An O atom (neighbours Ga at 1.88 Å (which has 4 O), In at 2.14 Å (5 O), In at 2.19 Å (6 O), In at 2.28 Å (5 O); 2.76 Å from the defect) at interstitial H (charge -1; as H on metal; nearest metals In at 1.8 Å, In at 2.1 Å, In at 2.9 Å, In at 2.9 Å and In at 3.2 Å) in a-InGaZnO (In:Ga:Zn = 10:1:1) was studied in r2SCAN meta-GGA (remark: not checked against measurements; a learned potential made the glass; usually not the lowest form at this charge; without the cell's charged background, about 0.2 eV higher per unit of positive charge; with the core hole its sign may differ), where its initial-state O 1s core-level binding energy shift relative to the O average in the defect-free film equals 0.67 eV and its O 1s BE shift (initial state only, same atom, defective minus pristine) equals 0.43 eV. An O atom (neighbours Ga at 1.80 Å (which has 4 O), Ga at 1.90 Å (5 O), Zn at 1.93 Å (4 O); 3.62 Å from the defect) at an O vacancy holding one H (charge -1; as H on metal; the missing O was bonded to 2 In, 1 Ga and 1 Zn; nearest metals In at 2.1 Å, Ga at 2.1 Å, Zn at 2.2 Å, In at 2.3 Å and Zn at 3.3 Å) in glassy InGaZnO<sub>4</sub> was studied in r2SCAN meta-GGA (remark: not checked against measurements; a learned potential made the glass; it may ionize in a larger cell; metals trap two of the electrons, and in HSE06 such forms are almost never as stable as charge +1; without the cell's charged background, about 0.2 eV higher per unit of positive charge; with the core hole its sign may differ), where its initial-state O 1s core-level binding energy shift relative to the O average in the defect-free film equals -0.39 eV and its O 1s BE shift (initial state only, same atom, defective minus pristine) equals -0.33 eV. Within r2SCAN meta-GGA, an O atom (bonded to 2 In and 2 Zn; 3.89 Å from the defect) at an O vacancy holding one H (charge +1; as H on metal; the missing O was bonded to 1 In and 3 Zn; nearest metals Zn at 2.0 Å, In at 2.1 Å, Zn at 2.4 Å, Zn at 2.5 Å and Zn at 3.4 Å) in a-InGaZnO (In:Ga:Zn = 3:1:2) (remark: not checked against measurements; a learned potential made the glass; without the cell's charged background, about 0.2 eV higher per unit of positive charge; with the core hole its sign may differ) is found to have an initial-state O 1s core-level binding energy shift relative to the O average in the defect-free film of 0.18 eV and an O 1s BE shift (initial state only, same atom, defective minus pristine) of 0.04 eV. An O atom (bonded to 1 Ga and 2 Zn; 3.70 Å from the defect) at an O vacancy (charge 0; the missing O was bonded to 2 Ga and 1 Zn; nearest metals Ga at 1.5 Å, Ga at 1.8 Å, Ga at 3.2 Å, Zn at 3.3 Å and Zn at 3.4 Å) in a-InGaZnO (In:Ga:Zn = 1:1:2) was studied in r2SCAN meta-GGA (remark: not checked against measurements; a learned potential made the glass; includes a lasting rearrangement of the glass; with the core hole its sign may differ), where its initial-state O 1s core-level binding energy shift relative to the O average in the defect-free film equals -0.62 eV and its O 1s BE shift (initial state only, same atom, defective minus pristine) equals -0.04 eV. An O atom (bonded to 4 In; 3.07 Å from the defect) at an O vacancy holding one H (charge -1; as H on metal; the missing O was bonded to 3 In; nearest metals In at 1.4 Å, In at 1.9 Å, In at 2.3 Å, In at 3.1 Å and In at 3.8 Å) in glassy In<sub>2</sub>O<sub>3</sub> was studied in r2SCAN meta-GGA (remark: not checked against measurements; a learned potential made the glass; metals trap two of the electrons, and in HSE06 such forms are almost never as stable as charge +1; without the cell's charged background, about 0.2 eV higher per unit of positive charge; with the core hole its sign may differ), where its initial-state O 1s core-level binding energy shift relative to the O average in the defect-free film equals 0.24 eV and its O 1s BE shift (initial state only, same atom, defective minus pristine) equals 0.04 eV. The model's only O atom bonded to one H and one Si in the amorphous SiO2 in a stack of SiO<sub>2</sub>/Si(110) stack was studied in PBEsol on HSE06 geometries (remark: atoms' shifts narrowly missed their lab check; one small model of the interface), where its O 1s binding energy shift in the initial-state approximation, relative to the average binding energy in the interior of the amorphous SiO<sub>2</sub> equals -0.27 eV. An O atom (bonded to 1 In, 1 Ga and 1 Zn; 2.70 Å from the defect) at an O vacancy holding one H (charge +1; as H on metal; the missing O was bonded to 2 Ga and 1 Zn; nearest metals Ga at 2.0 Å, Ga at 2.0 Å, Zn at 2.9 Å, Ga at 3.2 Å and Ga at 3.3 Å) in amorphous In-Ga-Zn oxide (In:Ga:Zn = 1:3:2) was studied in r2SCAN meta-GGA (remark: not checked against measurements; a learned potential made the glass; without the cell's charged background, about 0.2 eV higher per unit of positive charge; with the core hole its sign may differ), where its initial-state O 1s core-level binding energy shift relative to the O average in the defect-free film equals 0.18 eV and its O 1s BE shift (initial state only, same atom, defective minus pristine) equals 0.23 eV. An O atom (bonded to 1 Ga and 2 Zn; 3.05 Å from the defect) at an O vacancy holding one H (charge -1; as H on metal; the missing O was bonded to 2 Ga and 2 Zn; nearest metals Ga at 1.3 Å, Zn at 1.8 Å, Zn at 2.1 Å, Zn at 3.2 Å and Zn at 3.4 Å) in amorphous GaZnO_x (Ga/Zn = 1/1) was studied in r2SCAN meta-GGA (remark: not checked against measurements; a learned potential made the glass; metals trap two of the electrons, and in HSE06 such forms are almost never as stable as charge +1; without the cell's charged background, about 0.2 eV higher per unit of positive charge; with the core hole its sign may differ), where its initial-state O 1s core-level binding energy shift relative to the O average in the defect-free film equals -0.49 eV and its O 1s BE shift (initial state only, same atom, defective minus pristine) equals -0.01 eV.